First-principles data

Q: What does rev-vdW-DF2//r2SCAN+rVV10 give for the etch step (*N)2(*NH)Zr(NH2) + HCl(g) → (*N)2(*NH)ZrCl + NH3(g) (HCl replacing NH2; Zr in place of the reacting Si atom; the site also has a dative bond to *NH) on β-Si3N4(0001) slab capped with 6.0 NH2/nm² and 6.0 NH/nm² (simulation box with 1.50 nm² in-plane area) (remark: not checked against measurements)?
A: The energy of reaction for infinitely separated reactants and products is -1.45 eV, the reaction energy before product desorption (relative to isolated reactants) is -1.84 eV and the desorption energy of the gas-phase product is 0.39 eV.

Task: estimate the DFT-LDA result for the non-polar Pbcn phase of HfO2 with 18.8% of the cations replaced by Sn (unstressed, disorder represented by a single Hf26Sn6O64 quasirandom cell) (remark: not checked against measurements).
Answer: calculated energy gap (counting any defect levels) 4.0 eV

Q: What does DFT (r2SCAN) give for an In atom (neighbours O at 2.05, 2.08, 2.12, 2.13 and 2.45 Å; nearest metal Ga at 3.03 Å; 4.11 Å from the defect) at an O vacancy (charge +1; the missing O was bonded to 1 In and 3 Zn; nearest metals Zn at 2.0 Å, In at 2.1 Å, Zn at 2.2 Å, Zn at 2.5 Å and Zn at 3.4 Å) in amorphous form of InGaZnO4 (remark: not checked against measurements; a learned potential made the glass; it may ionize in a larger cell; this method's Ga and In couplings were 30 to 70% too small in two measured radicals; the isotropic part lacks core polarization; this form is never the stable one in HSE06)?
A: The isotropic ¹¹⁵In HFCC is 134 MHz, the smallest-magnitude principal value of the ¹¹⁵In hyperfine tensor is 133 MHz, the principal hyperfine parameter Aii of ¹¹⁵In (second largest in magnitude) is 133 MHz and the ¹¹⁵In hyperfine coupling tensor principal component (largest in magnitude) is 137 MHz.

Q: What does HSE06-D3(BJ)//r2SCAN+rVV10 give for the reaction Be (adatom) + Ga (top layer) → Be (top layer) + Ga (adatom) (an adatom's exchange into the top layer) on clean GaN(10-10) (1.32 nm² cell) (remark: not checked against measurements)?
A: The ΔrE is -2.00 eV.

Q: What does hybrid DFT (HSE06) give for a copper-on-silicon substitution in sinoite (Si2N2O) (most favourable atomic arrangement for each defect charge) (remark: the supercell may bias an open shell's anisotropy; not checked against measurements)?
A: The sensitivity of the defect formation energy to biaxial tensile strain in the (001) plane, charge state -2, electron chemical potential at the VBM is -228 meV/% and the formation energy change per unit tensile strain under [100] uniaxial stress, q = -2, EF at the valence band maximum is -114 meV/%.

Q: What does ωB97M-V//ωB97X-D3(BJ) give for dissociative electron ionisation of an isolated AlH(OSiH3) molecule giving neutral Al(OSiH3), H⁺ and 2 outgoing electrons (remark: not checked against measurements)?
A: The thermochemical reaction threshold ΔE(0 K) is 14.73 eV.

Task: estimate the r2SCAN+rVV10 result for the band of the bend of NH bonded to three Ga (2 modes per cell) at the reacting site before the step H* + H* → H2(g) (at two bonded surface atoms (Ga-H and N-H)) on otherwise clean GaN(10-10) (computational cell 1.3 nm² in area).
Answer: harmonic vibrational frequency of the band's lowest mode 939 cm⁻¹, position of the band's highest-lying mode in the harmonic approximation 949 cm⁻¹, harmonic IR band position for out-of-plane polarization 949 cm⁻¹ and harmonic vibrational frequency (E ∥ surface) 943 cm⁻¹

Q: What does DFT (r2SCAN) give for an osmium-on-magnesium substitution in B1 MgO (most favourable atomic arrangement for each defect charge) (remark: not checked against measurements)?
A: The diagonal component of the isotropic elastic dipole tensor, P11 = P22 = P33 (charge state 0, positive for lattice expansion) is 2.3 eV.